DFT results

When gaseous BF3(OH2) (name: aquatrifluoroboron) is calculated with ωB97M-V without VV10//ωB97X-D3(BJ) (remark: not checked against measurements), the mean static electronic polarizability volume α′ is 3.72 Å³.